Calculated properties

Task: estimate the r2SCAN result for SrIn2Ge in P21/m.
Answer: electrons per atom (filled shells, In 5s) 1.3, band centre from the Fermi level (filled shells, In 5s) -5.53 eV, electrons per atom (filled shells, In 5p) 2.2, band centre from the Fermi level (filled shells, In 5p) -2.98 eV, electrons per atom (filled shells, Ge 4s) 1.4 and band centre from the Fermi level (filled shells, Ge 4s) -8.68 eV

Q: What does r2SCAN give for Ba2Pd2Ag in C2/c?
A: The quadrupole coupling size (Pd) is 202 MHz, the highest NQR line (Pd) is 55.9 MHz, the field gradient Vzz (Ag) is -11.3 ×10²¹ V/m² and the field gradient's asymmetry (Ag) is 0.02.

Q: What does r2SCAN give for Ca3LaPd8 in R3m, no. 160?
A: The states at the Fermi level is 0.62 per eV per atom.

Task: estimate the r²SCAN+U result for Ag2MgMn2O6 in R-3, no. 148.
Answer: nearest neighbours (Mn–O) 1.91 Å, nearest neighbours (Mg–O) 2.04 Å and nearest neighbours (Ag–O) 2.50 Å